NiAl₃ (nickel trialuminide) (No. 166), -1.5% biaxial strain parallel to (0001) / rSCAN / density of states within about 0.2 eV of the Fermi level: 0.282 states/eV per atom / mean Fermi velocity: 7.835 10⁵ m/s
NbBiBa₂O₆ (No. 123), with the lattice vectors of Pb₂BiNbO₆ / DFT (PBEsol) / density of states within about 0.2 eV of the Fermi level: 0.137 states/eV per atom
CuMgPBr (No. 160) / PBE+D3(BJ) / density of states within about 0.2 eV of the Fermi level: 0.292 states/eV per atom / mean Fermi velocity: 5.687 10⁵ m/s
GeSn₂C₂ (No. 44) / rev-vdW-DF2 (remark: doubtful: the average over energy may be far from the value at the Fermi level itself, and can even change the other way) / density of states within about 0.2 eV of the Fermi level: 0.305 states/eV per atom
MoRuN (I-4m2), at 8 GPa / r2SCAN+rVV10 / density of states within about 0.2 eV of the Fermi level: 0.773 states/eV per atom
ZnBe₅ (No. 191) / r2SCAN meta-GGA / density of states within about 0.2 eV of the Fermi level: 0.184 states/eV per atom
NiCuAl (Cm), +2.4% uniaxial strain along [001], other dimensions held / DFT (PBE) / density of states within about 0.2 eV of the Fermi level: 0.515 states/eV per atom / energy relative to the unstrained cell: 4.671 meV/atom / uniaxial stress, positive in tension: 4.859 GPa
Ni₃Pt (No. 65), under +4.5% shear between [010] and [100] / SCAN / density of states within about 0.2 eV of the Fermi level: 0.468 states/eV per atom / mean Fermi velocity: 4.957 10⁵ m/s / spin polarisation near the Fermi level: -19.43 % / largest spin moment on one atom: 1.027 μB
TiNbCo6 (P-6m2), +2.25% shear strain between [0001] and [1-100] / revTPSS / density of states within about 0.2 eV of the Fermi level: 0.941 states/eV per atom / largest spin moment on one atom: 0.001 μB
Pt2SbAs (P-6m2), +2% biaxial strain in the (0001) plane / DFT (PBEsol) (remark: doubtful: the average over energy may be far from the value at the Fermi level itself, and can even change the other way) / density of states within about 0.2 eV of the Fermi level: 0.465 states/eV per atom
Ru₂NbTa (No. 123), +2.25% biaxial strain parallel to (001) / r2SCAN meta-GGA / density of states within about 0.2 eV of the Fermi level: 0.922 states/eV per atom
SnInLi₂ (No. 225), at a pressure of 2 GPa / r2SCAN meta-GGA (remark: doubtful) / density of states within about 0.2 eV of the Fermi level: 0.236 states/eV per atom / mean Fermi velocity: 12.39 10⁵ m/s